Simulation summary

Si0.5Ge0.5(100)-(2×1), with one H on each dimer atom versus amorphous SiO2 with 4.1 OH per nm², initial uptake of PH3 with no inhibitor, precursor at 10 Pa by transition-state theory on optB88-vdW//r²SCAN+rVV10 (no better than guessing on published processes) (remark: r2SCAN+rVV10 missed its lab check on sticking probabilities; first steps on ideal surfaces, not a film's selectivity; one patch of a glass that a learned potential made; the limits are for a further step that takes 1 s or no time; the slab has a lower form; this approach missed its lab check on selectivity) → lower bound on log₁₀ of the uptake rate on H-passivated SiGe relative to that on SiO2 (T = 400 °C) 3.5, lower bound on log₁₀ of the uptake rate on H-passivated SiGe relative to that on SiO2 (T = 500 °C) 1.5, lower bound on log₁₀ of the uptake rate on H-passivated SiGe relative to that on SiO2 (T = 600 °C) 1.0, upper limit of log10 uptake-rate selectivity for H-terminated SiGe over SiO2 at 400 °C 7.4, upper limit of log10 uptake-rate selectivity for H-terminated SiGe over SiO2 at 500 °C 7.1, upper limit of log10 uptake-rate selectivity for H-terminated SiGe over SiO2 at 600 °C 6.3